crystal	space group	case	theory	remark	result
Zn2CuTa(110)	P4mm, No. 99	4.0 Å thick layer	mBEEF	-	density of states within about 0.2 eV of the Fermi level 0.629 states/eV per atom
AlZn4Pd5(110)	P4/mmm, No. 123	8.6 Å thick layer	DFT (PBEsol)	doubtful	density of states within about 0.2 eV of the Fermi level 0.303 states/eV per atom
MgIn2Ga2	P4/mbm	-	hybrid DFT (HSE06)	-	density of states within about 0.2 eV of the Fermi level 0.458 states/eV per atom
NiSi	-	(001)-oriented slab, about 8 Å thick, with cobalt in place of the outermost nickel	DFT (PBEsol)	-	density of states within about 0.2 eV of the Fermi level 0.437 states/eV per atom
CuBaGe3(100)	I4mm, No. 107	6.8 Å thick layer	PBEsol+SOC	doubtful	density of states within about 0.2 eV of the Fermi level 0.516 states/eV per atom
Au2La3As4	C2/m, No. 12	-	DFT-LDA	-	density of states within about 0.2 eV of the Fermi level 0.316 states/eV per atom
Pd3W	I4/mmm, No. 139	-	DFT (r2SCAN)	-	density of states within about 0.2 eV of the Fermi level 0.617 states/eV per atom; mean Fermi velocity 4.168 10⁵ m/s
Sn2CuLa8(010)	P-1, No. 2	12.9 Å thick layer	hybrid DFT (HSE06)	-	density of states within about 0.2 eV of the Fermi level 0.639 states/eV per atom